## SnMoTe₄ [Cm]
rev-vdW-DF2 results
enthalpy of formation: -0.04 eV per atom